Calculated properties

## Cmcm Ta3N5(001) on Pbca ZnAs(001)
r2SCAN+rVV10 with HSE06 band edges results
valence band offset (Ta₃N₅ relative to ZnAs): -1.62 eV
conduction band offset (Ta₃N₅ relative to ZnAs): -0.30 eV

## tetragonal HfVAl₂ in P4/mmm
r²SCAN results
Θ_CW: -169 K
spin-wave velocity along the slowest direction: 110 km s⁻¹

## cubic CaLaPt₄ in F4̄3m
r²SCAN results
V_zz at the Pt nucleus: -24.2 ×10²¹ V/m²
Pt-site field-gradient asymmetry parameter: 0.00

## triclinic Ba₂(C₃O₃N₃)(OCN) in P1̄, at 300 K
r²SCAN results
b-axis lattice thermal conductivity: 1.3 W m⁻¹ K⁻¹
κ_L,c: 0.75 W m⁻¹ K⁻¹

## tetragonal FeNi₃Al₄ in P4/mmm
r2SCAN + SOC results
magneto-crystalline anisotropy energy density K_MCA: 0.017 MJ/m³
magnetic anisotropy ΔE: 0.010 meV per magnetic atom

## Cu3GaAl2Se6 in C2
HSE06 + SOC results
intrinsic conductivity normalised by the relaxation time τ at 900 K: 4.1e-05 ×10¹⁸ per Ω m s

## monoclinic LaTaN₃ in C2/m
r²SCAN results
density of states at the Fermi energy including spin-orbit interaction: 0.22 per eV per atom
atomisation energy per atom including spin-orbit effects: 6.45 eV/atom

## Y3Au2Zn2Si4 in Immm
r²SCAN results
V_zz at the Au nucleus: -9.71 ×10²¹ V/m²
Au-site field-gradient asymmetry parameter: 0.37
absolute value of eQV_zz/h at the gold nucleus: 128 MHz
max. NQR freq. (Au): 65.7 MHz

## hexagonal Zr₃CuAu₂Al₃ in P6̄2m
r²SCAN results
V_zz at the Au nucleus: -20.4 ×10²¹ V/m²
Au-site field-gradient asymmetry parameter: 0.00
absolute value of eQV_zz/h at the gold nucleus: 269 MHz
max. NQR freq. (Au): 135 MHz

## hexagonal LuFe₆Ge₆ in P6/mmm
r2SCAN + SOC results
magneto-crystalline anisotropy energy density K_MCA: -0.59 MJ/m³
magnetic anisotropy ΔE: -0.11 meV per magnetic atom

## tetragonal HfCo₂Zn in P4/mmm
r2SCAN + SOC results
magneto-crystalline anisotropy energy density K_MCA: -0.42 MJ/m³
magnetic anisotropy ΔE: -0.071 meV per magnetic atom

## orthorhombic TiW in Amm2
r²SCAN results
first (lowest) plasmon energy: 10.19 eV

## PtSn4 on CdS(0001)
r²SCAN results
interfacial energy γ: 0.60 J/m2

## karrooite (MgTi₂O₅), Nd_{Mg} defect, in the growth that favours it most
r2SCAN with HSE06 band edges results
remark: further charges may be stable
ΔH_f (E_F = E_VBM + E_g/2): 0.55 eV

## monoclinic HfPdAu in C2/m
r²SCAN results
absolute value of eQV_zz/h at the gold nucleus: 246 MHz
max. NQR freq. (Au): 124 MHz

## LaZr2Co2 in I4/mmm
r2SCAN + SOC results
magneto-crystalline anisotropy energy density K_MCA: 0.013 MJ/m³
magnetic anisotropy ΔE: 0.0040 meV per magnetic atom

## orthorhombic TiNiRuIr in Pmmm
r²SCAN results
Ru-site field-gradient asymmetry parameter: 0.70

## inverse spinel CuFe₂O₄ in Imma
r2SCAN+U results
convex hull distance ΔE_hull: 35 meV atom⁻¹

## orthorhombic NiPd₅ in Cmmm
r²SCAN results
maximum ρλ over the transport axes: 10.0 ×10⁻¹⁶ Ω m²
spin polarization of the current: 32 %

## trigonal BaGaSnH in P3m1, V_{Ba} defect
HSE06 results
charge-state transition level (0/2-) referenced to the VBM: 0.13 eV
charge-state transition level (0/2-) under the CBM: 0.69 eV

## monoclinic FeVSe₃ in P2₁
r2SCAN+rVV10 results
atomic volume: 21.4 A^3/atom

## amorphous 44.9Bi₂O₃-36.2SiO₂-18.8TiO₂ (mol%)
r²SCAN results
remark: a learned potential made the glass
dielectric constant κ (static): 24.655

## orthorhombic AgP₂O₆ in Cmcm, at 600 K
r²SCAN results
lattice contribution to the thermal conductivity along a within one grain of size 100 nm: 1.7 W m⁻¹ K⁻¹
κ_L along b in a single 100 nm grain: 1.9 W m⁻¹ K⁻¹
κ_L along c in a single 100 nm grain: 4.6 W m⁻¹ K⁻¹

## orthorhombic Y₂HfS₅ in Pnma
r²SCAN results
m* (hole polaron): 0.79 m_0